A nanosheet of ordered ZrSe1.5S0.5 was studied in DFT (LDA), where its ionization energy equals 5.78 eV.

A nanosheet of SiV2MoO10 (+3% uniaxial strain in its plane, at right angles to a shortest lattice vector) was studied in DFT-PBEsol, where its ionization energy equals 8.22 eV.

A sheet of HfSe2 (+2% biaxial strain in its plane) was studied in DFT-HSE06, where its ionization energy equals 6.17 eV.

Within DFT-r2SCAN, a nanosheet of GaIn3Se3S (+0.75% biaxial strain in its plane) is found to have an ionization energy of 6.24 eV.

Within DFT-r2SCAN, a nanosheet of GeBi2Se2Te2 (-1% uniaxial strain in its plane, at right angles to a shortest lattice vector) (remark: doubtful) is found to have an ionization energy of 4.51 eV.

A nanosheet of ordered TiS1.5Se0.5 (-1% uniaxial strain along a shortest lattice vector) was studied in DFT (LDA), where its ionization energy equals 6.22 eV.

Within DFT-HSE06, a nanosheet of ordered W0.5Mo0.5O3 (-3% biaxial strain in its plane) (remark: doubtful) is found to have an ionization energy of 8.89 eV.

A nanosheet of GeBiSbTe4 was studied in DFT-PBEsol (remark: doubtful), where its ionization energy equals 5.11 eV.